Calculated properties

We ran r²SCAN on orthorhombic CaMg4Pd (space group Pmma) and found that its formation energy is -0.33 eV per atom.

When CaNi2Zn5 (space group Immm) is calculated with r²SCAN, the formation energy is -0.19 eV per atom.

We ran r²SCAN on orthorhombic GaZn2Zr2 (space group Cmmm) and found that its formation energy is -0.45 eV per atom.

When orthorhombic Co4Ni (space group Immm) is calculated with r²SCAN, the formation energy is 0.01 eV per atom.

When tetragonal NbRu4Ti5 (space group P4/mmm) is calculated with r²SCAN, the formation energy is -0.66 eV per atom.

When LaMg2Zn (space group Cmcm) is calculated with r²SCAN, the formation energy is -0.21 eV per atom.

We ran r²SCAN on MgRu2Al3 (space group P4/mmm) and found that its formation energy is -0.57 eV per atom.

When tetragonal In4NiRh3 (space group I4/mmm) is calculated with r²SCAN, the formation energy is -0.39 eV per atom.

We ran r²SCAN on tetragonal AgLa2Pt4Si3 (space group P-4m2) and found that its formation energy is -1.01 eV per atom.

When hexagonal Al3TiZr2 (space group P6_3/mmc) is calculated with r²SCAN, the formation energy is -0.48 eV per atom.

We ran r²SCAN on tetragonal CaHfIr2Nb (space group I-4m2) and found that its formation energy is -0.69 eV per atom.

We ran r²SCAN+rVV10 on triclinic BrMoSe4 (space group P-1) and found that its formation energy is -0.44 eV per atom.

We ran r²SCAN on orthorhombic FeIrLa2Si4 (space group Amm2) and found that its formation energy is -0.78 eV per atom.

When C12H17Cl2NO4 (space group P-1) is calculated with r²SCAN+rVV10, the formation energy is -0.32 eV per atom.

When tetragonal CrCsNa2O4 (space group I-42m) is calculated with r²SCAN+U, the formation energy is -1.96 eV per atom.

We ran r²SCAN+U+rVV10 on triclinic Cl6CrPbTl2 (space group P-1) and found that its formation energy is -1.26 eV per atom.